Simulation summary

anatase-type ZrO2 in I41/amd, (100) surface, 4.0 Å film by AM05 → ionization potential 6.94 eV